formula & space group & system & functional & remark & result \\
\hline
Ag2CdSnSe4 & Aem2 & - & r2SCAN & - & V/N 28.4 Å³ per atom \\
Pd4Ni & I4/mmm & - & r2SCAN & - & V/N 14.2 Å³ per atom \\
In2 Pb2 Po2 S3 & P$\bar{3}$m1, #164 & - & HSE06 & doubtful: it includes the strain energy of another functional's geometry & enthalpy of formation -0.39 eV atom⁻¹ \\
Rh-Ni-Al compound RhNi$_3$Al$_4$ & P4/mmm, #123 & - & AM05 & - & density of states within about 0.2 eV of the Fermi energy 0.513 states/eV per atom \\
Sc-Pt-Au-Al compound ScPtAuAl & F$\bar{4}$3m, #216 & - & r2SCAN+D3(BJ)-ATM & - & enthalpy of formation -0.96 eV atom⁻¹ \\
Ge2 Hf2 Ni4 Si2 Zr1 & Immm, #71 & - & PBEsol & - & V/N 14.1 Å³ per atom \\
BaMgIn3 & I-4m2 & -0.75% uniaxial strain along [100] & r2SCAN & - & density of states within about 0.2 eV of the Fermi energy 0.304 states/eV per atom \\
Sc-Ru-Co-Ga compound Sc$_3$RuCoGa$_4$ & P$\bar{6}$, #174 & - & SevenNet-l3i5 (machine-learned potential) & - & C$_{44}$ 34.94 GPa; ν (Hill average) 0.373; v$_L$ (polycrystal) 4.955 km/s; polycrystalline shear wave velocity 2.233 km/s; Debye temperature from elastic wave velocities 294.2 K \\
fluorite-type platinum dialuminide & - & uniaxial [111] strain of +1% & BEEF-vdW & - & density of states within about 0.2 eV of the Fermi energy 0.401 states/eV per atom; mean Fermi velocity ⟨v$_F$⟩ 9.895 10⁵ m/s; E$_{strain}$ 0.831 meV atom⁻¹; tension-positive uniaxial stress 1.322 GPa \\
LuIrAl & P-62m & - & SevenNet-l3i5 (machine-learned potential) & doubtful: it relaxed to a cell whose proportions differ from the given one's by over 8% & C$_{44}$ 26.90 GPa; ν (Hill average) 0.425; v$_L$ (polycrystal) 3.801 km/s; polycrystalline shear wave velocity 1.371 km/s; Debye temperature from elastic wave velocities 175.0 K \\
Se2 Te2 Ti1 Zr1 & C2/m, #12 & lattice parameters set to HfZrSe$_2$Te$_2$ values & rVV10 & - & density of states within about 0.2 eV of the Fermi energy 0.311 states/eV per atom \\
Ba$_3$NiNb$_2$O$_9$ (barium nickel niobate) & P$\bar{3}$m1, #164 & uniaxial [11$\bar{2}$0] strain of -2.25% & CHGNet 0.3.0 (machine-learned potential) & - & V/N 14.0 Å³ per atom \\